DFT results

wurtzite GaN in P63mc, Ga-site Ta (TaGa), ground-state structure at each charge state q by DD-r2SCAN (remark: not checked against measurements) → minimum principal component of the elastic dipole tensor, charge state +1, Fermi level at the valence band maximum (positive for expansion) 2.8 eV, elastic dipole P_mid (intermediate eigenvalue, positive for outward expansion of the crystal), charge +1, EF = VBM 8.9 eV, largest principal value of the elastic dipole tensor in charge state +1 with the Fermi level at the VBM (positive for lattice expansion) 12.1 eV
4H-SiC, C-site Al (AlC), ground-state structure at each charge state q by DFT-HSE06 (remark: the same atoms are lower as another defect; the spin is unsure; not checked against measurements) → minimum principal component of the elastic dipole tensor, charge state +1, Fermi level at the valence band maximum (positive for expansion) 21.4 eV, elastic dipole P_mid (intermediate eigenvalue, positive for outward expansion of the crystal), charge +1, EF = VBM 21.4 eV, largest principal value of the elastic dipole tensor in charge state +1 with the Fermi level at the VBM (positive for lattice expansion) 30.0 eV
ferroelectric orthorhombic HfO2, vacancy–C defect pair (VO–CO), ground-state structure at each charge state q by DFT-r2SCAN (remark: not checked against measurements) → P_min (q = 0), lowest principal value of the elastic dipole tensor Pij (P > 0 for expansion) -4.4 eV, middle principal value of the elastic dipole tensor Pij at q = 0 (positive = expands the crystal) 9.5 eV, largest principal value of the elastic dipole tensor in charge state 0 (positive for lattice expansion) 15.2 eV
alpha-quartz GeO2, O-site F (FO), ground-state structure at each charge state q by DD-r2SCAN (remark: not checked against measurements) → minimum principal component of the elastic dipole tensor, charge state +1, Fermi level at the valence band maximum (positive for expansion) -2.1 eV, elastic dipole P_mid (intermediate eigenvalue, positive for outward expansion of the crystal), charge +1, EF = VBM 0.0 eV, largest principal value of the elastic dipole tensor in charge state +1 with the Fermi level at the VBM (positive for lattice expansion) 1.6 eV
monoclinic ZrO2 in P21/c, O-site F (FO), ground-state structure at each charge state q by DD-r2SCAN (remark: the supercell may bias an open shell's anisotropy; not checked against measurements) → P_min (q = 0), lowest principal value of the elastic dipole tensor Pij (P > 0 for expansion) 0.7 eV, middle principal value of the elastic dipole tensor Pij at q = 0 (positive = expands the crystal) 1.5 eV, largest principal value of the elastic dipole tensor in charge state 0 (positive for lattice expansion) 4.8 eV
wurtzite AlN, vacancy–B defect pair (VAl–BAl), ground-state structure at each charge state q by DD-r2SCAN (remark: not checked against measurements) → minimum principal component of the elastic dipole tensor, charge state -2, Fermi level at the valence band maximum (positive for expansion) -20.4 eV, elastic dipole P_mid (intermediate eigenvalue, positive for outward expansion of the crystal), charge -2, EF = VBM 0.2 eV, largest principal value of the elastic dipole tensor in charge state -2 with the Fermi level at the VBM (positive for lattice expansion) 5.0 eV
diamond cubic Si in Fd-3m, In on Si's site next to interstitial Co, in its lowest form at each charge by DFT-r2SCAN → P_min (q = 0), lowest principal value of the elastic dipole tensor Pij (P > 0 for expansion) 6.4 eV, middle principal value of the elastic dipole tensor Pij at q = 0 (positive = expands the crystal) 6.4 eV, largest principal value of the elastic dipole tensor in charge state 0 (positive for lattice expansion) 10.6 eV
ordered Hf0.5Zr0.5O2 in Pc, Hf-site W (WHf), ordered phase of the alloy, minimum-energy defect configuration at each q by DD-r2SCAN (remark: the supercell may bias an open shell's anisotropy; not checked against measurements) → P_min (q = 0), lowest principal value of the elastic dipole tensor Pij (P > 0 for expansion) -4.1 eV, middle principal value of the elastic dipole tensor Pij at q = 0 (positive = expands the crystal) -2.9 eV, largest principal value of the elastic dipole tensor in charge state 0 (positive for lattice expansion) -2.7 eV